| compound | space group | method | temperature coefficient of resistivity at 300 K [% per K] | resistivity ρ at T = 77 K [μΩ cm] | lowest 8 nm nanowire resistivity among the three axes at 300 K [μΩ cm] | current-weighted average electron MFP ⟨ℓ⟩ at 300 K [nm] | transport relaxation time τ$_{tr}$ (Drude model, 300 K) [fs] | electronic heat conductivity λ$_e$ at 300 K by the Wiedemann–Franz–Lorenz law [W/m·K] |
|---|---|---|---|---|---|---|---|---|
| WN (tungsten mononitride) | Cm | r2SCAN | 0.44 | 3.1 | 40 | 18 | 34 | 28 |
| Hf$_2$Nb$_2$Zn | I4/mmm | PBEsol + SOC | 0.36 | 5.9 | 33 | 2.6 | 5.5 | 21 |
| SrAuAl6 | P4/mmm | PBEsol + SOC | 0.38 | 2.1 | 42 | 15 | 18 | 46 |
| La$_3$Ru | Pnma | r2SCAN | 0.34 | 90 | 390 | 0.95 | 3.9 | 1.9 |
| HfNb$_{15}$ | Pm-3m | PBEsol + SOC | 0.35 | 5.3 | 37 | 1.9 | 3.1 | 25 |
| Ba2ZnIn3 | Cm | r2SCAN | 0.34 | 13 | 73 | 5.5 | 9.2 | 12 |
| HfAu | P4/nmm | r2SCAN | 0.35 | 3.1 | 28 | 9.6 | 15 | 46 |
| YRh2Si | P63/mmc | r2SCAN | 0.37 | 5.8 | 21 | 7.5 | 14 | 20 |
| BaSi$_6$ | Cmcm | r2SCAN | 0.39 | 4.2 | 18 | 6.4 | 8.2 | 23 |
| YCuSb$_2$ | P4/nmm | PBEsol + SOC | 0.35 | 3.4 | 36 | 11 | 11 | 40 |
| Ti$_2$ZnC MAX phase | - | r2SCAN | 0.38 | 4.9 | 28 | 5.0 | 9.6 | 26 |
| skutterudite-type nickel triphosphide | - | r2SCAN | 0.45 | 4.0 | 87 | 3.7 | 10 | 11 |
| ScTi$_2$N$_3$ | Immm | r2SCAN | 0.45 | 1.3 | 25 | 5.0 | 7.0 | 39 |
| shandite-type Rh$_3$Pb$_2$Se$_2$ | - | PBEsol + SOC | 0.35 | 17 | 110 | 2.8 | 7.5 | 8.6 |
| HfMoAs | P-62m | r2SCAN | 0.36 | 9.7 | 50 | 5.4 | 13 | 11 |
| La$_3$Ni$_4$Ga$_2$ | C2/m | r2SCAN | 0.35 | 20 | 79 | 2.0 | 6.1 | 7.4 |
| TiW$_3$ | Fm-3m | PBEsol + SOC | 0.38 | 0.94 | 16 | 9.6 | 12 | 98 |
| Ti$_4$NiZn | P4/mmm | r2SCAN | 0.37 | 7.0 | 51 | 3.4 | 9.6 | 16 |
| ScAu$_2$ | I4/mmm | r2SCAN | 0.35 | 1.9 | 24 | 17 | 23 | 73 |
| Sc8CN3 | R-3m | r2SCAN | 0.45 | 1.6 | 31 | 6.2 | 17 | 28 |
| YNi$_2$GaSi | P4/nmm | r2SCAN | 0.37 | 3.5 | 29 | 5.1 | 9.3 | 33 |
| IrAuSn$_2$ | P-3m1 | r2SCAN | 0.34 | 2.8 | 19 | 8.9 | 8.7 | 56 |
| ZrTe$_3$ (zirconium tritelluride) | P2$_1$/m | PBEsol + SOC | 0.35 | 7.6 | 22 | 7.5 | 8.9 | 18 |
| Ta$_5$Si | Cmmm | r2SCAN | 0.35 | 6.2 | 42 | 4.9 | 9.7 | 21 |